Task: estimate the DFT-r2SCAN result for Ca2AuZn6 (P-3m1).
Answer: ε_2 at 3 eV excluding the intraband (Drude) term 6.8 and ε_2 at 5 eV excluding the intraband (Drude) term 4.4

Task: estimate the DFT-r2SCAN result for Na2BaPtH8 (P-3m1).
Answer: V_zz at the Na nucleus -0.67 ×10²¹ V/m², η_Q(Na) 0.00, magnitude of the Na quadrupole coupling constant 1.67 MHz, highest-frequency Na NQR line 0.837 MHz, V_zz at the Ba nucleus 7.84 ×10²¹ V/m² and η_Q(Ba) 0.00

Task: estimate the DFT-r2SCAN result for LiAlCr4S8 (F-43m).
Answer: calculated energy gap 1.82 eV

Q: What does DFT-r2SCAN give for AgCu2O4 (I4_1/a)?
A: The mean Bader charge on silver atoms is 1.17 e, the mean Bader charge on copper atoms is 1.21 e and the mean Bader charge on oxygen atoms is -0.90 e.